DFT results

When the reaction SnH4(g) + H* → SnH3* + H2(g) (exchange with a surface group; the molecule's Sn atom gives one of its own H atoms to the leaving group, and takes the surface's) at a surface Si atom at a step's edge on H-covered Si(001)-2×1 with unrebonded SB steps (4.73 nm² cell) is calculated with RPBE//r²SCAN+rVV10 (remark: not checked against measurements), the E_a from the adsorbed state is 1.89 eV, the transition-state energy relative to the separated reactants is 2.07 eV, the reverse activation barrier measured from the adsorbed final state is 1.89 eV and the max(E_j − E_i) over all states i and later states j of the reaction path, including the desorbed state is 2.07 eV.

When the etch step (*Ge)(*GeH)2GeF + HF(g) + HF(g) → (*GeH)2GeF2 + *GeH + HF(g) (HF breaking the Ge-Ge back bond, with a second HF as the proton's relay) on H-terminated Ge(110) (one H per surface Ge atom) (cell area 1.36 nm²) is calculated with r²SCAN+rVV10 (remark: this method missed its lab check on barriers; the relay never takes the proton), the E_a (from the adsorbed state) is 1.83 eV, the transition-state energy relative to the separated reactants is 0.90 eV and the E(TS) − E(adsorbed products) is 1.34 eV.

We ran r²SCAN+rVV10 on the reaction O-AlMe2* + H2O → O-AlMe(OH)* + CH4 (co-reactant's ligand exchange; following O-H* + AlMe3 → O-AlMe2* + CH4; the grafted Al is bonded to one O and one OH of the surface) on a-Ta2O5 (4.7 OH/nm²) (cell area 1.27 nm²) (remark: this method missed its lab check on barriers; a lower path may exist; one patch of a glass that a learned potential made) and found that its activation energy E_a measured from the adsorbed state is 1.04 eV, its transition-state energy relative to the separated reactants is 0.01 eV and its E_b,rev from an intermediate state is 1.74 eV.

We ran RPBE//r²SCAN+rVV10 on the reaction O-B(OiPr)2* + H2O → O-B(OH)(OiPr)* + iPrOH (co-reactant's ligand exchange; following O-H* + B(OiPr)3 → O-B(OiPr)2* + iPrOH; the grafted B is bonded to one O of the surface) on α-cristobalite SiO2(101) at a hydroxyl coverage of 4.9 nm⁻² (one OH per silanol Si) (cell area 1.63 nm²) (remark: r2SCAN+rVV10 missed its lab check on barriers) and found that its activation energy E_a measured from the adsorbed state is 0.82 eV, its transition-state energy relative to the separated reactants is 0.64 eV, its E(TS) − E(adsorbed products) is 0.87 eV and its overall barrier E_b (biggest climb from any state to a downstream state, up to and including desorption) is 0.82 eV.

When the reaction O-H* + MnCp2 → O-Mn(C5H5)* + CpH (first ligand exchange) on hydroxylated α-Al2O3 substrate, (0001) face, bridging OH site density 15.3 nm⁻² (1.37 nm² supercell) is calculated with RPBE//r²SCAN+rVV10 (remark: r2SCAN+rVV10 missed its lab check on barriers; a higher saddle may lie on the way; a spin crossing wasn't calculated; the saddle covers only a later part of the step), the E_a from the adsorbed state is 1.82 eV and the transition-state energy relative to the separated reactants is 1.32 eV.

When the etch step (*C)2(*CH)CH + HCl(g) → (*C)(*CH)CHCl + *CH (HCl breaking the C-C back bond) on diamond(100)-(2×1), with one H on each dimer atom (1.01 nm² cell) is calculated with HSE06-D3(BJ)//r²SCAN+rVV10 with a ωB97M-V cluster correction (remark: r2SCAN+rVV10 missed its lab check on barriers), the E_a (from the adsorbed state) is 4.26 eV, the transition-state energy relative to the separated reactants is 4.13 eV, the backward barrier is 0.69 eV and the overall activation barrier ΔE‡ (largest uphill difference between any state and a subsequent one) is 4.26 eV.

When the etch step (*N)3SiF + Cl(g) → (*N)2SiClF + *N• (Cl• breaking the Si-N back bond, from the Si side) on Si3N4 (amorphous, surface F: 4.3 nm⁻², surface NH: 4.3 nm⁻²) (one Si whose initial neighbour distances are F 1.58, N 1.73, N 1.77, N 1.80 Å, with the 1.80 Å bond the one that breaks, in a 1.16 nm² cell) is calculated with rev-vdW-DF2//r²SCAN+rVV10 (remark: r2SCAN+rVV10 missed its lab check on barriers; a barrierless path may exist; a lower path may exist; for an etchant aimed at that atom, though a free one may go elsewhere; its edge-sharing tetrahedra may be unusually reactive; one patch of a glass that a learned potential made; one site of one small amorphous model; semilocal DFT tends to lower or remove radicals' barriers; the surface is metastable, as it has a lower form), the E_a (from the adsorbed state) is 0.35 eV and the backward barrier is 1.04 eV.

When the ligand transfer F* + TiCl4 → Cl* + TiFCl3, which hands Cl to a top Y atom (originally bonded to 3 O and 3 F) on bixbyite-structure Y2O3(111) fluorinated to 3.1 F per nm² (1.94 nm² supercell) is calculated with ωB97M-V//r²SCAN+rVV10 (remark: r2SCAN+rVV10 missed its lab check on barriers; the products lie above the transition state; the reagent may bind far more strongly at the surface's O; the saddle covers only part of the step), the E_a from the adsorbed state is 1.17 eV.

When the ligand transfer Cl* + Si(CH3)3(NMe2) → NMe2* + SiCl(CH3)3, which hands NMe2 to a top Hf atom (originally bonded to 4 O and 3 Cl) on Cl-terminated (-111) surface of monoclinic HfO2 with 9.2 Cl atoms per nm² (1.31 nm² supercell) is calculated with rev-vdW-DF2//r²SCAN+rVV10 (remark: r2SCAN+rVV10 missed its lab check on barriers; a higher saddle may lie on the way; includes the strain of a crowded layer), the E_a from the adsorbed state is 2.53 eV, the transition-state energy relative to the separated reactants is 2.08 eV and the largest cumulative energy rise from any state to a later one on the reaction and desorption pathway is 2.53 eV.

When the reaction SnCl3* + H* → SnCl2* + HCl(g) (elimination from an adsorbed fragment; the group's Cl leaves with the other site's H, and its Sn atom bonds to that site) at two bonded surface atoms (Ge-SnCl3 and Ge-H) on otherwise H-covered Si(110) (1.25 nm² cell) is calculated with RPBE//r²SCAN+rVV10 (remark: not checked against measurements; no saddle was found), the barrier height ΔE‡ is 1.45 eV and the overall barrier E_b (biggest climb from any state to a downstream state, up to and including desorption) is 1.52 eV.

When the reaction Ge-O + CH3OH → Ge-OCH3 + H-O of one molecule with one Ge-O bond in vitreous GeO2 (at a typical Ge–O–Ge linkage of 126°, breaking bond 1.74 Å, target Ge bonded to 4 O, leaving O to 2 Ge) is calculated with r²SCAN on r²SCAN+rVV10 geometries (remark: barely checked against measurements; a learned potential made the glass; other bonds change too; probably about 0.2 eV too low, to judge by coupled cluster on molecules; the highest of 2 saddles; includes the molecule's move from another atom, where it may react more easily), the E_act with respect to the molecule's most favorable state next to the bond is 1.42 eV.

We ran RPBE//r²SCAN+rVV10 on the etch step Cl2(g) → Cl (on 1 In and 1 O) + Cl (on 2 In), with the surface's In-O parted (Cl2 breaking its Cl-Cl bond) on clean (111) face of In2O3 in the bixbyite structure (cell area 1.78 nm²) (remark: not checked against measurements; a barrierless path may exist; a lower path may exist) and found that its E_a (from the adsorbed state) is 0.25 eV, its transition-state energy relative to the separated reactants is 0.32 eV, its backward barrier is 0.67 eV and its overall activation barrier ΔE‡ (largest uphill difference between any state and a subsequent one) is 0.32 eV.